Computed values

| Formula | Theory | W-N distance (new bond in the first product) [Å] | W-N Mayer bond order (new bond in the first product) | Hirshfeld charge on the W in the first product [e] | H-N distance (new bond in the second product) [Å] | H-N Mayer bond order (new bond in the second product) |
|---|---|---|---|---|---|---|
| gas-phase protolysis W((CH3)3CN)2(N(CH3)2)2 + N2H4 → W((CH3)3CN)2(N(CH3)2)(NH2NH) + HN(CH3)2 | ωB97X-D3(BJ) | 1.97 | 1.19 | 0.64 | 1.01 | 0.98 |